Simulation summary

We ran r²SCANh on the calcium hafnium selenide CaHfSe<sub>3</sub> [Pnma, No. 62] and found that its calculated band gap is 1.9 eV. When the iron chromium telluride FeCr<sub>3</sub>Te<sub>6</sub> [P-31c, No. 163] is calculated with r²SCAN, the largest atomic moment is 3.25 μB, the magnetisation is 0.57 T, the size of the spin polarisation at Fermi level is 29 % and the lead of parallel spins over the best other order is 13 meV per magnetic atom. We ran r²SCAN on MgCoSnS3 [Pnma] and found that its energy of formation is -0.8 eV per atom. We ran r²SCAN on the (210) face of manganese nickel silicide Mn<sub>3</sub>NiSi [P2<sub>1</sub>3, No. 198] and found that its work function is 4.2 eV. We ran r²SCAN on the (001) face of neodymium manganese silicide NdMn<sub>2</sub>Si<sub>2</sub> [I4/mmm, No. 139] and found that its work function is 2.5 eV. When the barium antimonide BaSb<sub>2</sub> [P6/mmm, No. 191] is calculated with r²SCAN+rVV10, the energy of formation is -0.8 eV per atom. We ran G0W0 with spin-orbit coupling on the tin selenide Sn<sub>4</sub>Se<sub>7</sub> [C2, No. 5] and found that its calculated band gap is 1.0 eV. We ran r²SCAN on the (11-1) face of SrCO<sub>3</sub> (strontium carbonate) [C2/c, No. 15] (remark: perhaps lowered by a distortion) and found that its surface energy is 0.1 J/m². When the hafnium tungsten oxide HfWO<sub>5</sub> [P4/nmm, No. 129] is calculated with r²SCAN+rVV10, the volume is 15 Å³ per atom. When the (310) surface of Ni2Pd3 [I4/mmm] is calculated with r²SCAN, the work function is 4.6 eV. We ran r²SCAN on Mg2BeSi3N6 [Cc] and found that its energy of formation is -1.3 eV per atom. We ran r²SCAN+U+rVV10 on the lanthanum iron tin oxide LaFeSnO<sub>5</sub> [Pna2<sub>1</sub>, No. 33] and found that its largest atomic moment is 3.97 μB, its magnetisation is 0.00 T and its lead of parallel spins over the best other order is -86 meV per magnetic atom. We ran r²SCAN+rVV10 on the gold niobium selenide AuNbSe<sub>4</sub> [P2/m, No. 10] and found that its energy of formation is -0.5 eV per atom. When Ca<sub>2</sub>OSe [Pmmm, No. 47] is calculated with r²SCAN, the volume is 20 Å³ per atom. We ran r²SCAN on the lanthanum oxide La<sub>3</sub>O<sub>4</sub> [P-3m1, No. 164] and found that its energy of formation is -3.5 eV per atom. When PtVSbS6 [P2/m] is calculated with HSE06+D3, the largest atomic moment is 1.66 μB, the magnetisation is 0.00 T and the lead of parallel spins over the best other order is -31 meV per magnetic atom. We ran r²SCAN on the copper zirconium oxide Cu<sub>4</sub>ZrO<sub>4</sub> [R-3m, No. 166] and found that its net moment is 0.0 μB per atom. We ran r²SCAN on the scandium tantalum nitride ScTa<sub>3</sub>N<sub>6</sub> [Pmn2<sub>1</sub>, No. 31] and found that its energy of formation is -1.3 eV per atom. When the cobalt aluminum telluride Co<sub>5</sub>Al<sub>2</sub>Te<sub>3</sub> [P3m1, No. 156] is calculated with r²SCAN+rVV10 (remark: the magnetic order is undecided), the net moment is 0.6 μB per atom. When Fe3TiN4 [I-42m] is calculated with GGA-PBEsol, the density is 5.79 g/cm³, the energy above competing phases is 160 meV/atom and the states at Fermi level is 0.73 per eV per atom. We ran r²SCAN+DMFT at 600 K on RbNiO2 [P-1] (double counting: following, bands: r2scan, kelvin: 600) and found that its magnetic ions' share of the states at the poorer edge of that gap is 55 %. When the zinc titanium telluride Zn<sub>2</sub>TiTe<sub>4</sub> [P4/mmm, No. 123] is calculated with r²SCAN+rVV10, the net moment is 0.1 μB per atom. When the La-Th-Os-Ga compound LaTh<sub>2</sub>Os<sub>2</sub>Ga<sub>2</sub> [Immm, No. 71] is calculated with r²SCAN, the net moment is 0.0 μB per atom. We ran r²SCAN on TiAlLa4LiO10 [Cmc21] and found that its volume is 12 Å³ per atom.